Calculated properties

At the GGA-PBEsol level, the (110) ordered NbW₀.₈Mo₀.₂ surface (space group P4/mmm) (6.8 Å thick) shows a γ_surf of 3.06 J m⁻².
At the GGA-PBEsol level, Co₃Ir₂ (space group I4/mmm) shows a net magnetization of 0.95 Bohr magnetons per atom.